TlVF8 (Amm2), uniaxially strained by -1% along [001] / GW (G0W0 from r2SCAN) / computed electronic band gap 4.1 eV
Cu2HgSiSe2Te2 (C2) / hybrid DFT (HSE06) / computed electronic band gap 1.0 eV
Nb2AsP (Cm) / PBEsol+SOC / computed electronic band gap 0.0 eV
TiPt2Al5 (I4/mmm) / HSE12 / computed electronic band gap 0.0 eV
Sc5HfAu4 (P4/mmm) / hybrid DFT (HSE06) / computed electronic band gap 0.0 eV
CuV2O6 (copper metavanadate) (P-1) / HISS / computed electronic band gap 4.4 eV
Ru2Ge3 (C2/c) / DFT (r2SCAN) / computed electronic band gap 0.3 eV [measured: Ru2Ge3 (tetragonal (high-temperature), P-4c2): band gap = 0.34 eV (high-temperature phase, from resistivity, resistivity vs temperature)]
AlIn5P6 (P31m) / B1WC / computed electronic band gap 1.9 eV
ZrSnPt2Se8 (P1) / hybrid DFT (HSE06) / computed electronic band gap 1.1 eV
VAlO3 (P6_3/mmc) / hybrid DFT (HSE06) / computed electronic band gap 2.9 eV
Ba3In2As2P2 (Cm), +1.5% biaxial strain in the (001) plane / GW (G0W0 from r2SCAN) / computed electronic band gap 0.7 eV
CrCu4 (P-1) / DFT (r2SCAN) (remark: not the ground state) / computed electronic band gap 0.0 eV